product complex of the gas-phase ligand exchange Nb(N(CH3)2)5 + BH3 → NbH(N(CH3)2)4 + BH2N(CH3)2, singlet state by ωB97X-D3(BJ) → d(B–N) for the bond formed by the reaction 1.57 Å, Mayer bond index of the B-N bond that the reaction creates 0.75
transition state of the gas-phase ligand exchange Sn(N(CH3)2)4 + BH3 → SnH(N(CH3)2)3 + BH2N(CH3)2, along the singlet reaction coordinate by ωB97X-D3(BJ) → length of the developing boron–nitrogen bond 1.49 Å, Mayer bond order (MBO) of the B–N bond being formed 0.95
intermediate of the gas-phase ligand exchange Hf(N(CH3)2)3Cp + BH3 → HfH(N(CH3)2)2Cp + BH2N(CH3)2, spin multiplicity 1, containing both the breaking and the forming bonds by ωB97X-D3(BJ) → d(B–N) for the bond formed by the reaction 1.55 Å, Mayer bond index of the B-N bond that the reaction creates 0.83
third intermediate in the aqueous cleavage of the B-N bond of B(NH2)2-NHB(NH2)2 (a cluster model of boron nitride) by HF, 3 further explicit waters, etchant at 1 mol/L, associative path; at this point: adduct by B3LYP-D4/C-PCM → boron–nitrogen separation along the bond to the leaving group 1.623 Å, d(B–F) of the new bond 1.464 Å, entering group–reaction centre–leaving group bond angle 103 °